transition-state theory on HSE06-D3(BJ)//r²SCAN+rVV10 predicts that bis(ethylcyclopentadienyl)ruthenium adsorbed on a full inhibitor layer of butylphosphonic acid (bound by BuPO3H2 + H* → PC4H10O3* + H2; 5.1 per nm²) on Si(100)-(2×1), with one H on each dimer atom (1.18 nm² cell, gas at 10 Pa) (remark: not checked against measurements; with estimated vibrations) has a log10 θ$_{eq}$ of the intact molecule at 250 °C, neglecting reactions of -9.4. PBEsol ΔSCF on r²SCAN+rVV10 geometries gives a C atom (in CO; bonded to O, and to 3 Mo of the surface) of reacted CO2 (split into O (on Mo) and CO (on Mo)) on pristine Mo(110) (surface coverage 0.89 nm⁻²) (remark: not checked against measurements; other products may be lower) a shift in C 1s core ionisation energy (binding energy plus adsorbate-free surface work function) relative to carbon attached to 2 O in CO$_2$ gas of -7.71 eV. DFT (r2SCAN) gives a freestanding 0.72-nm-thick (100)-oriented thin film of AlNi in Pm$\bar{3}$m, #221 (conduction along [010] at 300 K, ordered array of 6.1 fluorine adatoms per nm² on the upper face of 5 atomic layers ending in aluminum on both sides) (remark: not checked against measurements) a ballistic conductance per unit width at E − E$_F$ = -0.2 eV of 8.62 G₀/nm, a ballistic conductance per unit width at E − E$_F$ = -0.1 eV of 7.43 G₀/nm, a ballistic conductance per unit width at E − E$_F$ = +0.1 eV of 8.37 G₀/nm and a ballistic conductance per unit width at E − E$_F$ = +0.2 eV of 8.63 G₀/nm. PBE0-D3(BJ)/SMD//B3LYP-D4 gives the aqueous-phase reaction of F⁻ with SiH$_2$(OH)-Si(OH)$_3$ (Si cluster model) that breaks the Si-Si bond (3 added explicit waters, c(etchant) = 1 mol/L, along the associative path) (remark: this method missed its lab check) a reactant-complex free energy at 25 °C, referenced to the free reactants of -0.8 kJ mol⁻¹, a Gibbs free energy at 25 °C of adduct intermediate Int1 referenced to the infinitely separated reactants of 20.5 kJ mol⁻¹, a G(TS2) − G(separated reactants) for the Si–Si bond-breaking step at 25 °C of 78.5 kJ mol⁻¹, a Gibbs free energy of the second intermediate (bond cleaved, new group on the central atom) relative to the separated reactants at 25 °C of 72.8 kJ mol⁻¹, a ΔG(separated reactants → TS3) at 25 °C with 2 H transfers in TS3 of 68.3 kJ mol⁻¹ and a ΔG$_{PC}$ relative to isolated reactants (T = 25 °C) of -96.2 kJ mol⁻¹. harmonic transition-state theory on RPBE//rev-vdW-DF2 predicts that the reaction CH3C(CH)C(CH2)CH3* + O* → CH3C(CH)C(CH)CH3* + OH* on Ru(10-11) has a log10 of the forward rate coefficient in s⁻¹ per surface site at 200 °C, for unit coverages of the reactants of 1.4, a log10 of the forward rate coefficient in s⁻¹ per surface site at 300 °C, for unit coverages of the reactants of 3.6, a log10 of the forward rate coefficient in s⁻¹ per surface site at 400 °C, for unit coverages of the reactants of 5.1 and a log10 of the reverse rate constant in s⁻¹ at 300 °C, per site at unit coverages of 3.9. r²SCAN+rVV10 predicts that a single N$_2$ molecule on suspended graphene with a one-ring hexavacancy whose 6 edge carbons are substituted by oxygen (transition-state structure for through-plane transport) has an average in-plane displacement of the opening's nearest atoms away from the guest of 0.01 Å, a largest atomic shift in the 2D host lattice of 0.01 Å, a sheet deformation energy of 0.01 eV and a total magnetization of 0.00 μ_B. rev-vdW-DF2 predicts that the surface reaction C$_2$H$_5$* → C$_2$H$_4$* + H* on the Ni-terminated δ-Ni$_2$Si(100) surface (axes b < a < c) has a C-H bond length in the transition state (breaking bond) of 1.46 Å, a magnitude of the imaginary vibrational wavenumber at the saddle point, slab kept rigid of 726 cm⁻¹, a net QTAIM charge on the adsorbate in the transition state of -0.10 e and a ΔE$_{ZPE}$‡ for the forward reaction of -0.12 eV. LDA on r²SCAN geometries predicts that 1/3[$\bar{1}$2$\bar{1}$0](10$\bar{1}$0) slip in SiC in P6$_3$mc, #186 (d = 1.78 Å between the atomic planes on either side of the cut) (remark: not checked against measurements) has an unstable stacking fault energy γ$_{usf}$ with relaxation only normal to the slip plane of 3970 mJ/m². r²SCAN+rVV10 predicts that the band of the C-C stretch of CH bonded to two C (mixed with the bend of CH bonded to two C; skeletal bend at Si bonded to C and three O; the 3rd highest in wavenumber of 4 such; one mode per cell) at the reacting site after the step O-H* + SiPh(OMe)3 → O-SiPh(OMe)2* + MeOH on amorphous SiO$_2$ surface with 4.1 OH groups per nm² (cell area 1.5 nm²) (remark: such values missed their lab check in r2SCAN+rVV10; one small patch, and a learned potential made the glass; the product may have lower forms) has a harm. freq. of 1324 cm⁻¹. LAK on r²SCAN geometries predicts that an O atom (neighbours Zn at 1.93 Å (which has 3 O), Zn at 1.95 Å (4 O), Zn at 2.00 Å (4 O), Zn at 2.14 Å (5 O); 3.65 Å from the defect) at an O vacancy (charge +1; the missing O was bonded to 5 Zn; nearest metals Zn at 2.2 Å, Zn at 2.2 Å, Zn at 2.3 Å, Zn at 2.4 Å and Zn at 2.7 Å) in amorphous Ga-Zn oxide (Ga:Zn = 1:5) (remark: a learned potential made the glass; it may ionize in a larger cell; this form is never the stable one in HSE06) has a s-channel spin population in the atom's projector augmented-wave sphere of 0.004 electrons and an atomic p spin population (PAW sphere) of 0.043 electrons. DFT (r2SCAN) gives Hf_i in amorphous WN (relaxed from the largest voids, site-averaged) (remark: a learned potential made the glass) a q$_{Bader}$(Hf) at the energy minimum of 2.15 e, a Bader volume of Hf at its equilibrium site of 11.3 Å³, a local magnetic moment of Hf in the relaxed position of 0.0 μ_B and an equilibrium distance between Hf and the closest atom of 2.12 Å. DFT (r2SCAN) predicts that interstitial Mn in ZrO2 in Pca21 (remark: a lower state may be missing) has a local magnetic moment on the Mn atom in charge state +1, within its PAW sphere of 1.88 μ_B and a local magnetic moment on the Mn atom in charge state -2, within its PAW sphere of 1.63 μ_B.